SnVSe₃S, 2D slab; RPBE; density of states within about 0.2 eV of the Fermi level: 0.438 states/eV per atom; spin polarisation near the Fermi level: 57.92 %; largest spin moment on one atom: 0.984 μB
C11b niobium disilicide; optB88-vdW; lowest optical phonon at the zone centre (negative if imaginary): 237.4 cm⁻¹
Al3As2Sb (space group Imm2); PBE0; calculated smallest direct gap: 2.494 eV
W₃V₂Ta (space group Cmmm, No. 65), +1.5% [100] uniaxial strain; PBE; calculated band gap: 0.00 eV
Mo₂SSe₂Te (space group P3m1, No. 156); rev-vdW-DF2; calculated band gap: 0.43 eV
Si₂CGe (space group P3m1, No. 156); PET-MAD-S 1.6 (machine-learned potential); volume: 15.1 Å³/atom
PbCs₂GeI₆ (space group P4/mmm, No. 123); PET-OMat-S (machine-learned potential); formation energy: -1.03 eV/atom
NiLaSi (space group I4₁md, No. 109), biaxially strained by -1.5% in the (001) plane; PET-OMat-S (machine-learned potential); energy relative to the unstrained cell: 2.606 meV/atom; mean in-plane stress, positive in tension: -1.359 GPa